Task: estimate the DFT-r2SCAN result for NdPdZn (space group P-62m).
Answer: real permittivity ε′ at 633 nm -4.2 and ε″(633 nm) 15

Q: What does r²SCAN+rVV10 shifted to the HSE06 gap give for Li2SrPbCl6 (space group R3)?
A: The RI at 589 nm (polarization ⊥ c) is 1.90 and the c-axis refractive index at 589 nm is 1.87.